Computed values

compound  symmetry  method  result
Mo4NbNi4P4  No. 87  r²SCAN  bulk modulus K 249 GPa
ErFeIr(101) slab  No. 74  r²SCAN  specific surface energy 1.96 J/m2